Computed values

Q: What does HSE06 give for the CoCu3In6(11-20) surface (P3m1) (d_slab = 8.9 Å) (remark: doubtful: it includes the strain energy of another functional's geometry)?
A: The specific surface energy is 0.74 J/m^2.

Task: estimate the HSE06 result for epsilon-HFeO2 (Pmn21).
Answer: magnetization M 1.25 μB/atom